Calculated properties

Q: What does LDA give for Si₂GeC in P-4m2, tetragonal (remark: doubtful: the cell and its end members may not have kept one structure)?
A: The energy of mixing from SiC and SiGe in the F-43m structure is 419.4 meV/atom.

Task: estimate the PET-OMat-S (machine-learned potential) result for Si4GeC3 in P-43m.
Answer: energy of mixing from SiC and SiGe in the F-43m structure 379.9 meV/atom